B3LYP-D4/C-PCM run on the first transition state in the aqueous cleavage of the In-O bond of InF2(H2O)-OIn(OH)2(H2O) (a cluster model of In2O3) by HCl, 3 further explicit waters, etchant at 1 mol/L, its parts already together, a path on which the metal first binds the new group; at this point: In-Cl forms finished: entering group–reaction centre–leaving group angle = 78 °